With DFT-HSE06, we obtain for the Ge_Al–F_O pair in α-Al₂O₃ (most stable geometry for each charge state) (remark: the pair may not be bound; not checked against measurements) a lowest principal value of the elastic dipole (positive if it expands the crystal) (charge +2, Fermi level at the valence band top) of -0.8 eV, a middle principal value of the elastic dipole (positive if it expands the crystal) (charge +2, Fermi level at the valence band top) of 4.1 eV and a highest principal value of the elastic dipole (positive if it expands the crystal) (charge +2, Fermi level at the valence band top) of 17.5 eV.

With CCSD(T)//ωB97X-D3(BJ), we obtain for Rh(CH₂CHCH₂)(CO)₂ + CH₃SH → Rh(CH₃S)(CO)₂ + CH₃CHCH₂ (gas-phase protonolysis) (remark: the same calculation in ωB97M-V missed its lab check on transition metals' reaction enthalpies) a reaction enthalpy at 298 K of 33.3 kJ/mol.